Task: estimate the r2SCAN result for Ba2Zn2SbAsF2 (P4mm).
Answer: hole mass (in the ab plane) 0.30 m_e

Q: What does r2SCAN give for NaZnMoO4(OH) (Pnma)?
A: The hole mass (along b) is 0.98 m_e.

Task: estimate the r2SCAN+rVV10 result for Mn3Si2Te6 (P-31c).
Answer: hole mass (in the ab plane) 0.78 m_e and hole mass (along c) 0.62 m_e

Task: estimate the r2SCAN result for ZnTiNb2O8 (P2).
Answer: hole mass (along b) 2.3 m_e, hole mass (along [101]) 2.5 m_e and hole mass (at 4° from [10−1]) 9.1 m_e

Q: What does r2SCAN+rVV10 give for AgGa5Se8 (P-42m)?
A: The hole mass (in the ab plane) is 0.66 m_e and the hole mass (along c) is 21 m_e.

Q: What does r2SCAN+rVV10 give for ZnIn2S4 (P2/m)?
A: The hole mass (normal to the ab plane) is 0.36 m_e, the hole mass (along b) is 3.2 m_e and the hole mass (along a) is 4.2 m_e.

Q: What does r2SCAN+rVV10 give for Na8Sb2Se (Immm)?
A: The hole mass (along a) is 0.30 m_e, the hole mass (along b) is 1.6 m_e and the hole mass (along c) is 7.6 m_e.

Q: What does r2SCAN+rVV10 give for RbTlGeOS2 (C2/m)?
A: The hole mass (along b) is 0.35 m_e, the hole mass (at 11° from the normal to the bc plane) is 3.3 m_e and the hole mass (at 11° from c) is 8.0 m_e.

Task: estimate the r2SCAN result for Nd2WO6 (P212121).
Answer: hole mass (along a) 9.4 m_e, hole mass (along c) 17 m_e and hole mass (along b) 21 m_e

Q: What does r2SCAN give for InGa2AlO6 (C2/c)?
A: The hole mass (at 22° from a) is 0.89 m_e, the hole mass (at 22° from the normal to the ab plane) is 6.7 m_e and the hole mass (along b) is 26 m_e.

Q: What does r2SCAN give for RbNTeO3F4 (P-1)?
A: The hole mass (at 2° from [1−10]) is 5.2 m_e and the hole mass (at 7° from c) is 48 m_e.

Q: What does r2SCAN+U give for Sr2CrHfO6 (I4/m)?
A: The hole mass (in the ab plane) is 5.8 m_e and the hole mass (along c) is 2.8 m_e.

Task: estimate the r2SCAN+rVV10 result for C6H5N5 (P-1).
Answer: hole mass (at 7° from a) 9.3 m_e, hole mass (at 13° from c) 19 m_e and hole mass (at 12° from the normal to the ac plane) 32 m_e

Q: What does r2SCAN+rVV10 give for Ca(N2H4)2(BH4)2 (C2/m)?
A: The hole mass (at 22° from c) is 2.2 m_e, the hole mass (along b) is 2.7 m_e and the hole mass (at 14° from [101]) is 6.2 m_e.

Q: What does r2SCAN give for Cu2HgGeSe2S2 (Fmm2)?
A: The hole mass (along a) is 0.81 m_e, the hole mass (along c) is 0.98 m_e and the hole mass (along b) is 1.1 m_e.

Task: estimate the r2SCAN result for SrSnO3 (Cmcm).
Answer: hole mass (along c) 2.9 m_e, hole mass (along b) 4.8 m_e and hole mass (along a) 5.2 m_e

Task: estimate the r2SCAN result for AgSO3 (P21/c).
Answer: hole mass (at 3° from the normal to the bc plane) 4.7 m_e, hole mass (along b) 5.0 m_e and hole mass (at 3° from c) 13 m_e

Q: What does r2SCAN give for Pb(OH)2 (Cm)?
A: The hole mass (at 11° from c) is 1.7 m_e, the hole mass (along b) is 4.2 m_e and the hole mass (at 11° from the normal to the bc plane) is 9.9 m_e.

Q: What does r2SCAN give for Na3NpO4(O2) (P21/c)?
A: The hole mass (along a) is 1.2 m_e, the hole mass (normal to the ab plane) is 13 m_e and the hole mass (along b) is 14 m_e.

Q: What does r2SCAN give for KAgZrS3 (P21/m)?
A: The hole mass (along b) is 0.50 m_e and the hole mass (along [101]) is 1.6 m_e.

Q: What does r2SCAN+rVV10 give for CsSrBr2Cl (P4/mbm)?
A: The hole mass (in the ab plane) is 4.0 m_e and the hole mass (along c) is 4.2 m_e.

Task: estimate the r2SCAN+U result for Na3SmMn3O3(AsO4)3 (P63/m).
Answer: hole mass (in the ab plane) 23 m_e and hole mass (along c) 2.2 m_e

Q: What does r2SCAN+U give for NaPbVF6 (P-31c)?
A: The hole mass (in the ab plane) is 6.6 m_e and the hole mass (along c) is 3.8 m_e.

Q: What does r2SCAN+U+rVV10 give for TlCu2MnCl8 (P-1)?
A: The hole mass (at 18° from [101]) is 1.2 m_e, the hole mass (at 9° from [1−1−1]) is 6.7 m_e and the hole mass (at 25° from the normal to the ac plane) is 13 m_e.